First-principles data

C17H16N2 (space group I41) was studied in r2SCAN+rVV10 shifted to the HSE06 gap, where its refractive index at 589 nm (across c) equals 1.70 and its refractive index at 589 nm (along c) equals 1.91.
Within r2SCAN+rVV10 shifted to the HSE06 gap, monoclinic C₁₄H₁₄Zr (space group Cc, monoclinic) is found to have a refractive index at 589 nm (at 44° from c) of 1.88, a refractive index at 589 nm (along b) of 1.96 and a refractive index at 589 nm (at 42° from a) of 1.99.